[DFT-r2SCAN] LaMnFeGe2 in I-4m2 (remark: metallic, and in good metals electrons carry most of the heat): B/G ratio = 1.46, longitudinal elastic wave velocity (vl) = 4.87 km s⁻¹, transverse sound velocity = 2.92 km s⁻¹, vm = 3.23 km s⁻¹, Debye temperature = 361 K, minimum lattice thermal conductivity = 0.84 W/(m K)
[DFT-r2SCAN] MgCdS2 in P3m1: electric field gradient Vzz at Mg = 0.145 ×10²¹ V/m², Mg quadrupolar asymmetry parameter ηQ = 0.00, size of the Mg NMR quadrupolar coupling CQ = 0.696 MHz, highest-frequency Mg NQR line = 0.209 MHz, electric field gradient Vzz at Cd = -0.029 ×10²¹ V/m², Cd quadrupolar asymmetry parameter ηQ = 0.00
[r²SCAN+SOC] potassium tetrafluorochlorate (KClF4) in I4/mcm: valence-band spin splitting = 0.00 meV, valence-band spin-splitting strength αv = 0.00 eV Å, conduction-electron spin splitting = 0.00 meV, spin-splitting strength α in the conduction band = 0.00 eV Å
[r²SCAN+rVV10] Rb4Ge(P2S6)2 in C2/c: bulk modulus B0 = 15 GPa